Q: What does rev-vdW-DF2 give for the reaction Al(N(CH3)2)(iPr-amd)* → Al(N(CH3)2)* + iPr-amd* on Al/Co-terminated CoAl(110) (iPr-amd: N,N'-diisopropylacetamidinate) (remark: the program warned about an electronic state)?
A: The d(Al–N) at the transition state for the bond being cleaved is 2.61 angstrom, the magnitude of the imaginary vibrational wavenumber at the saddle point, slab kept rigid is 120 cm-1, the Bader charge on the adsorbate in the transition state (net) is 0.14 e and the ZPE correction to the forward barrier is -0.08 eV.

Q: What does rev-vdW-DF2 give for the bond scission of adsorbed Zn(C<sub>2</sub>H<sub>5</sub>)<sub>2</sub>Cl that gives Zn(C<sub>2</sub>H<sub>5</sub>)<sub>2</sub>* and Cl* on ruthenium (0001) (remark: this method missed its lab check; a reactant or product has no intact minimum; further bonds break past the saddle)?
A: The forward activation barrier from the adsorbed reactant is 0.10 eV.

Q: What does HSE06 on r2SCAN+rVV10 geometries give for layered hexagonal (held flat) GaN with Sc on 20.8% of the cation sites (stress-free, one quasi-random Ga38Sc10N48 cell) (remark: not checked against measurements)?
A: The energy referenced to the wurtzite polymorph is 310.9 meV per formula unit.

Task: estimate the r2SCAN ΔSCF result for an O atom (neighbours Zn at 1.91 Å (which has 4 O), In at 2.10 Å (6 O), In at 2.14 Å (5 O); 2.8 Å from the defect) at interstitial H (charge -1; as H on metal; nearest metals Zn at 1.7 Å, In at 1.9 Å, Zn at 2.3 Å, In at 2.7 Å and In at 3.3 Å) in amorphous In-Ga-Zn oxide (In:Ga:Zn = 3:1:1) (remark: not checked against measurements; a learned potential made the glass; usually not the lowest form at this charge; includes a lasting rearrangement of the glass; without the cell's charged background, about 0.2 eV higher per unit of positive charge).
Answer: O 1s XPS binding energy shift vs. the mean over O atoms in the defect-free film -0.81 eV

Task: estimate the RPBE result for H at the Σ9 (114)[1-10] symmetric tilt grain boundary in bcc Mo (one solute atom per 0.84 nm²) (remark: only its sign in r2SCAN was checked against measurements).
Answer: Rice-Wang strengthening energy per solute atom (positive = strengthening, negative = embrittling), solute in its most stable site on either fracture surface -0.56 eV

Task: estimate the HSE06 hybrid DFT result for interstitial oxygen near the interface between amorphous Al<sub>2</sub>O<sub>3</sub> and the underlying amorphous InGa<sub>3</sub>Zn<sub>2</sub>O<sub>8</sub> (0.9 Å into the amorphous InGa3Zn2O8 from interface 2, bonded to 1 Al + 1 Ga + 1 O at charge +2, bonded to 1 Ga + 1 In + 1 Zn at charge -2) (remark: one site in one model; a metastable level; the glass itself may hold the carrier; includes a wider rearrangement of the stack; the defect moves or rebonds away from this site; not converged with the cell's size; its depth differs with its charge; this method missed its lab check; includes rebonding).
Answer: configuration coordinate displacement ΔQ for the 0/-1 transition 26.1 amu^½ Å

Task: estimate the PBE0-D3(BJ)//ωB97X-D3(BJ) result for the gas-phase dissociative ionization e⁻ + Ti(C5Me5)(OMe)2 → Ti(OMe)2⁺ + C5Me5 + 2 e⁻ (remark: not checked against measurements).
Answer: thermochemical threshold at 0 K 10.19 eV

Task: estimate the DD-PBE0 result for F_O in low-density a-InGaZnO<sub>4</sub> (5.24 g/cm³) (O site originally coordinated by Ga (1.91 Å), Zn (1.95 Å) and In (2.17 Å)) (remark: a learned potential made the glass; not checked against measurements; one site in one model).
Answer: incorporation energy of ½F<sub>2</sub> into the O vacancy (initial charge 0, final charge +1, Fermi energy at the CBM, negative if exothermic) -3.81 eV and incorporation energy of ½F<sub>2</sub> into the O vacancy (initial charge +2, final charge +1, Fermi energy at the CBM, negative if exothermic) -5.77 eV

Task: estimate the PBE0-D3(BJ)//ωB97X-D3(BJ) result for the reactant complex (RC) of the protolysis RhCl(PF3)2(g) + N2H4(g) → Rh(NH2NH)(PF3)2(g) + HCl(g) (multiplicity = 1) (remark: not checked against measurements).
Answer: ΔH(298 K) relative to separated reactants -155.4 kJ/mol

Task: estimate the one-shot HSE06 on r2SCAN+rVV10 orbitals and geometries result for an m-HfO<sub>2</sub> (010) slab in vacuum (P21/c, 6 cation layers) (3 H<sub>2</sub>O adsorbed on each surface per 26 Å² cell) (remark: not checked against measurements; some molecules are loosely bound and turn easily; sensitive to the arrangement of H).
Answer: IP − IP_bare (each from the bulk valence band edge and averaged over both faces) -2.55 eV

Q: What does PBE0-D3(BJ) give for the gas-phase reaction Pb(OiPr)2 → Pb(OiPr) + OiPr (remark: not checked against measurements)?
A: The bond dissociation enthalpy (BDE) at 298 K is 264.8 kJ/mol and the reaction entropy change at 298 K, 1 bar is 180 J/(mol K).

Q: What does HSE06-D3//r2SCAN+rVV10 give for AlMe2Cl adsorbed on bare 4H-SiC(11-20) (adsorbed as the whole molecule, 0.93 per square nanometre) (remark: the same calculation in r2SCAN+rVV10 missed its lab check; counts from the monomer, though the vapour can be largely dimers)?
A: The adsorption energy E<sub>ads</sub> (negative = exothermic) is -3.75 eV.

Q: What does scalar-relativistic r2SCAN give for the isolated neutral Na–Hg diatomic system (lowest state found, referenced to the free atoms) (remark: not checked against measurements)?
A: The energy relative to the separated atoms at R = 0.25 Å is 8394.1 eV, the energy relative to the separated atoms at R = 0.3 Å is 5385.6 eV, the energy relative to the separated atoms at R = 0.35 Å is 3632.1 eV, the energy relative to the separated atoms at R = 0.4 Å is 2545.5 eV, the energy relative to the separated atoms at R = 0.45 Å is 1827.6 eV and the energy relative to the separated atoms at R = 0.5 Å is 1333.3 eV.

Q: What does RPBE//r2SCAN+rVV10 give for the reaction GeH3* → GeH2* + H* (decomposition of an adsorbed fragment; the group's H moves to a surface Si atom that is three or more bonds from its site, and its Ge atom bonds to a surface Si atom that is bonded to its site) at the two atoms of one dimer (Si-GeH3 and Si-H) on otherwise clean Si(001)-2×1, strained by −1.5% in its plane (2.29 nm² cell) (remark: not checked against measurements; a bare dimer is flat rather than buckled in some state; other bonds change too; the path was followed in a higher electronic state)?
A: The Δ<sub>r</sub>E is 0.35 eV.

Q: What does HSE06-D3//r2SCAN+rVV10 give for 1,3-dimethylimidazol-2-ylidene adsorbed on bare Cu2O(111) (adsorbed as the whole molecule, 0.81 per square nanometre) (remark: at best metastable, as a reacted form is lower in r2SCAN+rVV10)?
A: The adsorption energy E<sub>ads</sub> (negative = exothermic) is -2.69 eV.

Q: What does transition-state theory on r2SCAN+rVV10 give for the reaction N-H* + MgCp2 → N-Mg(C5H5)* + CpH (first ligand exchange) on beta-Si<sub>3</sub>N<sub>4</sub> (0001) surface, 6.0 NH<sub>2</sub>/nm² + 6.0 NH/nm² (1.50 nm² slab cell) (remark: this method missed its lab check on barriers; a higher saddle may lie on the way)?
A: The log₁₀ of the first-order rate constant for reaction from the adsorbed state, in s⁻¹, at 100 °C is -4.2, the log₁₀ of the first-order rate constant for reaction from the adsorbed state, in s⁻¹, at 200 °C is -0.7, the log₁₀ of the first-order rate constant for reaction from the adsorbed state, in s⁻¹, at 300 °C is 1.6 and the log₁₀ of the first-order rate constant for reaction from the adsorbed state, in s⁻¹, at 400 °C is 3.3.

Q: What does DFT-LDA give for a 5-layer stack of WS2 in AbA BcB CaC AcA CaC stacking (stacking sequence read from the bottom up, capital letters denote anions) (remark: not checked against measurements; the LDA lacks long-range dispersion)?
A: The binding energy per pair of adjacent layers is 12.39 meV Å⁻².

Q: What does B3LYP-D4/C-PCM with 12 explicit outer waters give for aqueous [AsO2(HO2)2]⁻ (tetrahedral, singlet, ligand bound by 2 O, protonated at O ×2; ligand, in any protonation state: peroxide)?
A: The average As–O(ligand) bond length is 1.812 angstrom, the average As=O bond length is 1.656 angstrom, the count of donated hydrogen bonds to outer-sphere water is 2 and the n<sub>HB</sub> accepted from outer-shell waters is 6.

Task: estimate the LAK on r2SCAN geometries result for an In atom (bonded to 5 O; 3.86 Å from the defect) at interstitial H (charge -1; as a hydroxyl; nearest metals Ga at 2.5 Å, In at 2.6 Å, Ga at 2.8 Å, In at 3.2 Å and In at 3.3 Å) in indium gallium oxide (amorphous, 1 In per 1 Ga) (remark: such values missed their lab check, which had only other elements; a learned potential made the glass; metals trap two of the electrons, and in HSE06 such forms are almost never as stable as charge +1).
Answer: ¹¹⁵In quadrupolar coupling constant C_Q 281 MHz

Task: estimate the HSE06 ΔSCF on r2SCAN+rVV10 geometries result for a Si atom (in C3H8ClOSi; bonded to O, C and Cl, and to O of the surface) of the adsorbed product of the step O-Si(nPr)Cl2* + H2O → O-Si(nPr)Cl(OH)* + HCl (earlier: Si(nPr)Cl3 binds at O-H and loses Cl as HCl) on a-SiO<sub>2</sub> with OH coverage of 4.1 nm⁻² (adsorbed at an areal density of 0.69/nm²) (remark: its lab check passed, but had no case like this; one small patch, and a learned potential made the glass; the surface is metastable, as it has a lower form; the product may have lower forms).
Answer: Si 2p3/2 BE (vs. E<sub>vac</sub> of the adsorbate-free surface, one-point calibration to experiment) 108.14 eV and Si 2p3/2 binding energy shift relative to the substrate peak -0.77 eV

Task: estimate the transition-state theory on HSE06-D3(BJ)//r2SCAN+rVV10 result for the reaction SiH3* + H* → SiH2* + H2(g) (elimination from an adsorbed fragment; the group's H leaves with the other site's H) at neighbouring atoms of two dimers in one row (Ge-SiH3 and Ge-H) on otherwise H-passivated Ge(001)-2×1 surface (2.56 nm² slab cell) (remark: not checked against measurements; may be too high, as the path was followed without spin).
Answer: log k (base 10, s⁻¹), 300 °C -8.0, log k (base 10, s⁻¹), 400 °C -4.8 and log k (base 10, s⁻¹), 500 °C -2.4

Q: What does r2SCAN meta-GGA give for a Zn atom (bonded to 4 O; 3.46 Å from the defect) at interstitial H (charge -1; as H on metal; nearest metals Zn at 1.6 Å, Ga at 1.8 Å, In at 3.0 Å, Zn at 3.5 Å and In at 3.5 Å) in amorphous InGaZnO_x (In/Ga/Zn molar ratio 2/1/2) (remark: such values missed their lab check; a learned potential made the glass; usually not the lowest form at this charge; includes a lasting rearrangement of the glass)?
A: The ⁶⁷Zn quadrupole coupling C_Q (eQV_zz/h) is 32.3 MHz and the electric field gradient asymmetry parameter is 0.58.

Task: estimate the r2SCAN+rVV10 result for α-Al<sub>2</sub>O<sub>3</sub>(0001) (initially bare) at a coverage of 7.3 HF/nm² (lateral cell area of 1.37 nm²) (remark: a rebuilt layer, which a real surface needn't reach; from a provisional projection).
Answer: mean ICOHP in the starting surface of the aluminum–oxygen back bonds that remain intact, surface Al subsequently bonded to 1 added F -5.41 eV and average Al-O back-bond ICOHP after surface modification (unbroken bonds, surface Al with 1 added F) -5.32 eV

Q: What does transition-state theory on optB88-vdW//r2SCAN+rVV10 give for the reaction Ru(EtCp)2 → C14H17Ru* + H* (by C-H scission; Ru(EtCp)2 = bis(ethylcyclopentadienyl)ruthenium) at a full inhibitor layer of methanethiol (bound by MeSH → CH3S* + ½ H2; 6.1 per nm²) on bare copper(111) (10 Pa gas pressure, 1.48 nm² cell) (remark: not checked against measurements; a surface atom is drawn up, over an unknown barrier; an unconfirmed saddle; with estimated vibrations)?
A: The log10 of the reverse rate constant in s⁻¹ at 250 °C is 6.6.

Q: What does r2SCAN meta-GGA give for interstitial O in amorphous In-Ga-Zn oxide (In:Ga:Zn = 3:2:1) (at a site where it rests at charge 0 as a peroxide ion, with O bonded to In at 2.14 Å, In at 2.14 Å, and O bonded to Zn at 1.96 Å, In at 2.24 Å, Zn at 2.30 Å, Fermi level at the conduction band minimum, against ½O2) (remark: a learned potential made the glass; not checked against measurements, and a related check on crystals missed; a single hole may be bound too weakly; one site in one model)?
A: The defect formation energy, q = -1 is 0.08 eV.

Task: estimate the detailed balance with unit sticking on rev-vdW-DF2 result for CH<sub>3</sub>CH<sub>2</sub>CH<sub>2</sub>CH<sub>3</sub> adsorbed on the (111) facet of CoSi<sub>2</sub> with Si as the terminating layer (remark: this method missed its lab check on binding energies).
Answer: desorption rate constant at 200 °C, log10(k/s⁻¹) 12.2, desorption rate constant at 300 °C, log10(k/s⁻¹) 12.7 and desorption rate constant at 400 °C, log10(k/s⁻¹) 13.0

Task: estimate the r2SCAN+rVV10 result for anatase-phase TiO<sub>2</sub> in which 1 La and 1 Ta replace Ti atoms in a cell of 8 formula units (most favorable arrangement found, P1 symmetry, no external stress) (remark: not checked against measurements).
Answer: average bond length d<sub>av</sub> of Ti 1.938 angstrom, shortest Ti bond length 1.773 angstrom, effective number of neighbours coordinating titanium 5.6, maximum displacement of titanium atoms from their ideal sites 0.38 angstrom, average bond length d<sub>av</sub> of La 2.351 angstrom and shortest La bond length 2.256 angstrom

Task: estimate the ωB97M-V/SMD//B3LYP-D4 result for transition state 2 of the Zr(OH)<sub>3</sub>-OZr(OH)<sub>3</sub> + H<sub>2</sub>PO<sub>4</sub>⁻ reaction in aqueous solution (Zr–O scission, cluster model of ZrO<sub>2</sub>) (3 further explicit waters, etchant at 1 mol/L, a path on which the metal first binds the new group; at this point: H transfer).
Answer: Zr-O Wiberg bond order (bond to the leaving group) 0.73, intrinsic atomic orbital partial charge on the central zirconium atom 1.80 e and IAO partial charge of the leaving oxygen atom -0.85 e

Task: estimate the ωB97M-V//PBE0-D3(BJ) result for the gas-phase reaction AsH2(NHtBu) → AsH2(NH2) + Me2C=CH2 (remark: not checked against measurements).
Answer: Δ‡H at 298 K (one step) 284.4 kJ/mol, single-step barrier height in Gibbs free energy at 298 K and 1 bar 283 kJ/mol, single-step barrier height in Gibbs free energy at 500 K and 1 bar 283 kJ/mol and single-step barrier height in Gibbs free energy at 700 K and 1 bar 282 kJ/mol

Q: What does B2GP-PLYP-D3(BJ)//ωB97X-D3(BJ) give for the gas-phase dissociative ionization e⁻ + MoF4Cl2 → MoF4Cl + Cl⁺ + 2 e⁻ (remark: not checked against measurements)?
A: The thermochemical threshold at 0 K is 14.84 eV.

Q: What does r2SCAN meta-GGA give for a vacancy of Ti next to interstitial H in anatase TiO2 (I41/amd) (charge -3) (remark: such values missed their lab check)?
A: The initial-state O 1s core-level binding energy shift relative to the pristine crystal for an atom 1.4 Å from the defect center is -0.04 eV, the initial-state O 1s core-level binding energy shift relative to the pristine crystal for an atom 1.7 Å from the defect center is -0.49 eV, the initial-state O 1s core-level shift (CLS, binding-energy scale) from the perfect lattice for one atom in the shell 2.4 Å from the defect center, ranked 3rd of the shell's 3 site classes by decreasing value is -0.72 eV, the O 1s BE(defective) − BE(pristine), initial state only, single atom, 2nd highest value of 3 kinds of site at 2.4 Å from the defect centre is -0.61 eV, the initial-state ΔE<sub>B</sub>(O 1s), defective minus perfect crystal, for a single atom 2.4 Å from the defect centre (highest signed value of 3 site types there) is -0.54 eV and the initial-state O 1s core-level binding energy shift relative to the pristine crystal for an atom 2.6 Å from the defect center is -0.51 eV.

Q: What does r2SCAN with HSE06 band edges give for Ru on Ga's site in zinc-blende GaP (F-43m)?
A: The maximum stable charge state, q<sub>max</sub> is 1 e.